Computed values

alpha-aluminum oxide (#167), germanium at the aluminum position, with the pure elements as reservoirs; rev-vdW-DF2 with HSE06 band edges (remark: not checked against measurements); formation energy with Fermi level in mid gap: 5.03 eV; most stable charge with Fermi level in mid gap: 1 e
anatase titanium dioxide, strontium at the titanium position, with the pure elements as reservoirs; r2SCAN with HSE06 band edges (remark: not converged with the cell's size; not checked against measurements); formation energy with Fermi level in mid gap: 6.39 eV; most stable charge with Fermi level in mid gap: -2 e
zinc telluride, sodium in an interstitial position, with the pure elements as reservoirs; rev-vdW-DF2 with HSE06 band edges (remark: a lower state may be missing; not checked against measurements); formation energy with Fermi level in mid gap: 0.06 eV; most stable charge with Fermi level in mid gap: 1 e
cubic indium(III) oxide, tantalum in an interstitial position, with the pure elements as reservoirs; rev-vdW-DF2 with HSE06 band edges (remark: a lower state may be missing; an unsure finite-size correction; not checked against measurements); formation energy with Fermi level in mid gap: -3.83 eV; most stable charge with Fermi level in mid gap: 5 e
ferroelectric lithium niobate, zirconium at the lithium position, with the pure elements as reservoirs; HSE06 hybrid DFT (remark: a hybrid suits this metal reservoir poorly; not checked against measurements); formation energy with Fermi level in mid gap: -5.35 eV; most stable charge with Fermi level in mid gap: 3 e; formation energy with Fermi level at valence band top (charge +3): -13.20 eV; formation energy with Fermi level at valence band top (charge +2): -8.82 eV
CuAu-ordered GaAlAs2 (P-4m2), Te on As's site, an ordered alloy, with the pure elements as reservoirs; rev-vdW-DF2 with HSE06 band edges (remark: not checked against measurements); formation energy with Fermi level in mid gap: 0.58 eV; most stable charge with Fermi level in mid gap: 1 e
zinc-blende GaAs (F-43m), interstitial B, with the pure elements as reservoirs; rev-vdW-DF2 with HSE06 band edges (remark: a lower state may be missing; not checked against measurements); formation energy with Fermi level in mid gap: 3.64 eV; most stable charge with Fermi level in mid gap: 1 e
ScAl$_{7}$N$_{8}$ (#8), molybdenum at the scandium position, an ordered alloy, with the pure elements as reservoirs; rev-vdW-DF2 with HSE06 band edges (remark: not checked against measurements); formation energy with Fermi level in mid gap: 4.37 eV; most stable charge with Fermi level in mid gap: 1 e
PZT 50/50 (#160), yttrium at the lead position, on the 3a site with 9 O neighbours at a mean 2.77 Å, with the pure elements as reservoirs; rev-vdW-DF2 with HSE06 band edges (remark: not checked against measurements); formation energy with Fermi level in mid gap: -5.37 eV; most stable charge with Fermi level in mid gap: 1 e
gallium phosphide, carbon at the phosphorus position, with the pure elements as reservoirs; HSE06 hybrid DFT (remark: not checked against measurements); formation energy with Fermi level in mid gap: 2.32 eV; most stable charge with Fermi level in mid gap: -1 e; formation energy with Fermi level at valence band top (charge -1): 3.45 eV
rutile tin dioxide, strontium at the tin position, with the pure elements as reservoirs; HSE06 hybrid DFT (remark: not checked against measurements); formation energy with Fermi level in mid gap: 3.08 eV; most stable charge with Fermi level in mid gap: -2 e; formation energy with Fermi level at valence band top (charge +2): 2.71 eV; formation energy with Fermi level at valence band top (charge +1): 3.28 eV; formation energy with Fermi level at valence band top (charge -1): 4.81 eV; formation energy with Fermi level at valence band top (charge -2): 5.94 eV
B-Nb2O5 (C2/c), Sn on Nb's site, with the pure elements as reservoirs; r2SCAN with HSE06 band edges (remark: not checked against measurements); formation energy with Fermi level in mid gap: 5.07 eV; most stable charge with Fermi level in mid gap: -1 e